Computed values

We ran a collision-limit estimate on PBE0-D3(BJ) on the gas-phase reaction Ca(Me-amd)2 → Ca(Me-amd) + Me-amd (Me-amd: N,N'-dimethylacetamidinato) (remark: not checked against measurements) and found that its upper bound on log10(k∞/s⁻¹) at 200 °C is -24.5, its upper bound on log10(k∞/s⁻¹) at 300 °C is -16.7 and its upper bound on log10(k∞/s⁻¹) at 400 °C is -11.2.
When gaseous Sc(SiMe3)3 is calculated with PBE0-D3(BJ), the molecular dipole is 3.59 D, the HOMO level is -5.55 eV, the calculated HOMO–LUMO gap is 3.55 eV, the ZPVE is 870.9 kJ mol⁻¹, the entropy at 298 K and standard pressure is 722 J/(mol K) and the harmonic wavenumber of the most intense infrared absorption is 846 cm⁻¹.
We ran r2SCAN on an O atom (bonded to 1 In, 1 Ga and 2 Zn at 1.93 to 2.26 Å) in amorphous 1:3:2 indium-gallium-zinc oxide (defect-free quenched configuration #2) (remark: such values missed their lab check; a learned potential made the glass) and found that its oxygen-17 quadrupolar coupling C_Q is -3.36 MHz and its quadrupolar asymmetry parameter ηQ is 0.74.
When an O atom (bonded to 2 In and 2 Zn at 1.91 to 2.56 Å) in a-InGaZnO4 cooled at a rate of 3 × 10¹² K/s (defect-free quenched configuration #2) is calculated with HSE06 on r²SCAN geometries (remark: such values missed their lab check; a learned potential made the glass; the sign means little, as η is near 1), the oxygen-17 quadrupolar coupling C_Q is 3.69 MHz.
When gaseous Se(NMe2) is calculated with ωB97M-V//PBE0-D3(BJ), the multiplicity of the most stable spin state is 2.
We ran r²SCAN+rVV10 on the etch step F2(g) → 2 F (together on a further Si), with the surface's Si-Si and Si-H parted (the first reaction of F2 near the Si-Si dimer bond of (*Si)2(*SiH)SiF) on dimer-reconstructed Si(100)-(2×1) surface with each dimer atom capped by one H (cell area 1.18 nm²) (remark: the saddle may be that of another motion) and found that its zero-point correction to the activation barrier from the adsorbed state is -0.01 eV and its zero-point correction to the apparent activation barrier, measured from the separated reactants is -0.01 eV.
When an In atom (bonded to 6 O at 2.12 to 2.37 Å) in amorphous 2:1:2 indium-gallium-zinc oxide (defect-free quenched configuration #4) is calculated with r²SCAN with semicore states (remark: such values missed their lab check, which had only other elements; a learned potential made the glass), the ¹¹⁵In NMR quadrupolar coupling parameter C_Q is 285 MHz.
When the Si-on-Mo antisite defect 2.4 Å under the Si-terminated (110) face of Mo3Si is calculated with BEEF-vdW on rescaled rev-vdW-DF2 geometries (remark: the same calculation in rev-vdW-DF2 missed its lab check on pure metals), the substitution energy of Si for Mo relative to bulk Si and bulk Mo is 0.94 eV and the E_segr from a like site at 4.1 Å depth to this site (negative if exothermic) is -0.10 eV.
We ran HSE06 on r²SCAN geometries on an H atom (neighbours Ga at 1.71 Å (which has 4 O), Ga at 1.84 Å (3 O); nearest O at 2.47 and 2.60 Å) at an O vacancy holding one H (charge 0; as H on metal; the missing O was bonded to 3 Ga; nearest metals Ga at 1.7 Å, Ga at 1.9 Å, Ga at 2.1 Å, Ga at 3.4 Å and Ga at 3.5 Å) in amorphous gallium zinc oxide with an atomic Ga:Zn ratio of 5:1 (remark: a learned potential made the glass; it may ionize in a larger cell; this form is never the stable one in HSE06) and found that its s-projected atomic spin population (PAW sphere) is 0.038 electrons.
When Si substituting for Cu at the (211) twin boundary in θ-CuAl2 (one solute atom per 0.74 nm²) is calculated with r2SCAN (remark: not checked against measurements), the segregation energy at the most stable site, relative to a substitutional site in bulk CuAl2 (negative = favorable segregation) is -0.16 eV.
We ran B2GP-PLYP-D3(BJ)//ωB97X-D3(BJ) on the gas-phase dipolar dissociation e⁻ + Mo(CO)2 → Mo(CO)⁻ + CO⁺ + e⁻ (remark: not checked against measurements; a ground state's spin is unsure) and found that its thermodynamic energy threshold E_thr at 0 K is 15.41 eV.
We ran PBEsol + a Boltzmann size-effect model on SrNi2Ge in P63/mmc (single-crystalline, specularity parameter p = 0, average over crystal orientations) (remark: not checked against measurements; its bulk resistivity comes from a calculation that missed its lab check) and found that its 295 K resistivity of a 5 nm-thick film is 70.4 micro-ohm cm, its 295 K resistivity of a 10 nm-thick film is 51.0 micro-ohm cm, its 295 K resistivity of a 20 nm-thick film is 40.7 micro-ohm cm and its 295 K resistivity of a 50 nm-thick film is 34.7 micro-ohm cm.
We ran r²SCAN+rVV10 on a gain peak (mostly the O-H stretch of hydrogen-bonded OH bonded to Si; the higher in wavenumber of 2 such) in the infrared difference spectrum (after less before, reacting groups only, field normal to the surface, 20 cm-1 line width) of the step O-SiH2I* + H2O → O-SiH2(OH)* + HI (earlier: SiH2I2 binds at O-H and loses I as HI) on SiO2(101) (α-cristobalite, 4.9 single silanols/nm²) (simulation cell of 1.6 nm²) (remark: such values missed their lab check in r2SCAN+rVV10; the product may have lower forms) and found that its harmonic vibrational frequency is 3611 cm⁻¹.
When rutile TiO2 with 1 Ge for Ti in 8 formula units ((110) film clamped to the lattice of RuO2, space group Cm) is calculated with r²SCAN+rVV10 (remark: not checked against measurements; for one orientation of the dopants), the strain energy relative to the unstrained cell is 98.9 meV per formula unit, the average biaxial stress (+ tensile, − compressive) is 7.9 GPa, the in-plane strain imposed via the basal lattice parameter (positive = tensile) is -2.15 % and the in-plane strain εc imposed through lattice constant c (tensile > 0) is 5.48 %.
When HfO2 in the tetragonal P42/nmc structure with Sc replacing 18.8% of the cations, charge-balanced by vacancies on 4.69% of the O sites (relaxed lattice parameters and positions (zero stress), one Hf26Sc6O61 SQS, no configurational averaging) is calculated with LDA (remark: not checked against measurements; the tetragonal cell is distorted, and is tetragonal only on average; nearer to cubic than to tetragonal), the average high-frequency dielectric constant ε∞ is 5.10.
We ran ωB97M-V/SMD//B3LYP-D4 on H3PO4-mediated hydrolytic Si-O cleavage of Si(OH)3-OB(OH)2 (a cluster representing borosilicate glass) in water (3 additional explicit water molecules, 1 M etchant, associative mechanism) (remark: this method missed its lab check) and found that its ΔG(separated reactants → product complex) at 25 °C is 30.0 kJ mol⁻¹.
We ran HSE06-D3(BJ)//r²SCAN+rVV10 on WCl5 adsorbed on a full inhibitor layer of aniline (bound by aniline + OH* → C6H6N* + H2O; 4.5 per nm²), less one molecule per cell, on a-Al2O3 with a surface OH coverage of 7.2 per nm² (supercell area of 1.11 nm²) (remark: not checked against measurements; one patch of a glass that a learned potential made; the slab has a lower form) and found that its molecular adsorption energy (negative if bound) is -0.80 eV.
We ran CCSD(T)//PBE0-D3(BJ) on the gas-phase reaction GeCl3(NHtBu) → GeCl3 + NHtBu (remark: not checked against measurements) and found that its BDE at 298 K is 341.9 kJ mol⁻¹.
When an O atom (bonded to 1 Ga and 2 Zn; 3.24 Å from the defect) at an O vacancy (charge +2; the missing O was bonded to 1 In, 2 Ga and 1 Zn; nearest metals Zn at 2.3 Å, In at 2.6 Å, Ga at 2.8 Å, Ga at 2.9 Å and Ga at 3.1 Å) in amorphous 1:3:6 indium-gallium-zinc oxide is calculated with LAK on r²SCAN geometries (remark: such values missed their lab check; a learned potential made the glass), the oxygen-17 quadrupolar coupling C_Q is 4.31 MHz.
We ran a collision-limit estimate on CCSD(T)//PBE0-D3(BJ) on the gas-phase reaction Li(dmamp) → Li + dmamp (dmamp: 1-dimethylamino-2-methyl-2-propoxo) (remark: not checked against measurements; the program warned about an electronic state) and found that its upper bound on log10(k∞/s⁻¹) at 200 °C is -30.0, its upper bound on log10(k∞/s⁻¹) at 300 °C is -21.7 and its upper bound on log10(k∞/s⁻¹) at 400 °C is -16.0.
When the reaction Al(EtCp)* → Al* + (EtCp)* on Al/Co-terminated CoAl(110) is calculated with r²SCAN+rVV10//rev-vdW-DF2 (remark: this method puts whole depositions too far uphill; the slab's lower magnetic state isn't used), the ΔEr (each adsorbed species calculated separately) is 0.45 eV.
We ran r²SCAN ΔSCF on r²SCAN+rVV10 geometries on a C atom (in C4F5; bonded to 2 F and C) of reacted hexafluorobutadiene (split into C4F5 (on Hf and O) and F (on Hf)) on clean monoclinic HfO2(-111) surface (coverage = 0.76/nm2) (remark: not checked against measurements; other products may be lower; less sure, as electrons probably drifted into a level that the hole pulls down) and found that its C 1s CLS vs. the C site with 2 F and one C as bonded neighbors in gas-phase C4F6 is -0.45 eV and its ΔBE_final-state(C 1s) vs. C bonded to 2 F and C in C4F6(g) is -0.95 eV.
We ran CCSD(T)//ωB97X-D3(BJ) on the gas-phase dissociative ionization e⁻ + CaI2 → CaI⁺ + I + 2 e⁻ (remark: not checked against measurements) and found that its thermodynamic energy threshold E_thr at 0 K is 9.66 eV.
We ran ωB97X-D3(BJ) on gaseous SiMe3(O2CH)⁻ (doublet, anion of: (formato)trimethylsilane) (remark: the ion is at best metastable) and found that its Hirshfeld spin population on the formato ligand is 0.95.
We ran r²SCAN ΔSCF on HSE06 geometries on a Si atom (bonded to 3 N at 1.76 to 2.03 Å; 3.7 Å from the defect's centre; 5.4 Å into the amorphous Si3N4 from the interface) at an N vacancy (charge -3; 5.8 Å into the amorphous Si3N4 from the interface) in a stack of SiO2 on Si3N4 (remark: atoms' shifts narrowly missed their lab check; one small model of the interface; atoms move off their sites; the frozen core made Si's shifts 12% too large in test molecules) and found that its ΔBE(Si 2p) vs. the interior mean of defect-free amorphous Si3N4 is -2.91 eV.
We ran ωB97M-V//ωB97X-D3(BJ) on Te(CF3)⁻ formation by gas-phase elimination of atomic H from TeH(CF3)⁻ (remark: not checked against measurements) and found that its dissociation energy at 0 K is 0.76 eV.
We ran harmonic transition-state theory on optB88-vdW//rev-vdW-DF2 on the reaction NbH3(cyclo[CCHCHCHCH])(Cp)* → NbH3(Cp)* + cyclo[CCHCHCHCH]* on Si-terminated NbSi2(10-12) (remark: the same calculation in rev-vdW-DF2 missed its lab check on barriers; the surface itself rearranges) and found that its log10 of the reverse rate constant in s⁻¹ at 300 °C, per site at unit coverages is -4.5.
When fluorine interstitial at an intrinsic-type stacking fault with (111) fault plane in Pt (platinum) in Fm-3m is calculated with r2SCAN, the Bader charge of F at the lowest-energy site in the fault is -0.65 e, the shortest interatomic distance from F at its lowest-energy position in the fault is 2.191 angstrom, the fluorine Bader net charge away from the fault (bulk-like site) is -0.63 e, the distance between F and its closest neighboring atom, far from the fault is 2.102 angstrom and the V_rel (far from the fault) is 16.1 Å³.
When monoclinic (P21/c) ZrO2 with Gd on 12.5% of the cation sites, Ce on 6.25% of the cation sites and compensating vacancies on 3.12% of the O sites (stress-free, one quasi-random Zr26Gd4Ce2O62 cell) is calculated with LDA (remark: not checked against measurements), the shortest edge length of the pseudo-cubic unit cell is 5.177 angstrom, the middle pseudocubic lattice parameter is 5.191 angstrom and the pseudocubic long-axis length is 5.331 angstrom.
When adsorption of OH on Ta-terminated θ-TaN(0001) (bare) (coverage 1.12 × 10¹⁴ cm⁻², molecular state) is calculated with RPBE (remark: the same calculation in r2SCAN+rVV10 missed its lab check; the surface is metastable, as it has a lower form; at best metastable, as a reacted form is lower in r2SCAN+rVV10), the E_ads (negative for stable adsorption) is -4.87 eV.
We ran harmonic transition-state theory on r²SCAN+rVV10//rev-vdW-DF2 on Al(N(CH3)2)(acac)* → Al(acac)* + N(CH3)2* on the Al/Sc-terminated Al3Sc(111) surface (acac: acetylacetonate) (remark: the same calculation in rev-vdW-DF2 missed its lab check on barriers) and found that its log10 of the forward rate constant in s⁻¹ at 200 °C is 1.7, its log10 of the forward rate constant in s⁻¹ at 300 °C is 3.7, its log10 of the forward rate constant in s⁻¹ at 400 °C is 5.0 and its log10 of the reverse rate constant in s⁻¹ at 300 °C, per site at unit coverages is 7.9.
When O* on Ru(0001) with 10.1 pre-adsorbed O* per nm² (A = 1.59 nm²) is calculated with r²SCAN+rVV10//rev-vdW-DF2 (remark: the same calculation in rev-vdW-DF2 missed its lab check on clean surfaces; the clean surface's cell may differ in width), the weakening of adsorption relative to the clean surface (positive if weaker) is 0.82 eV.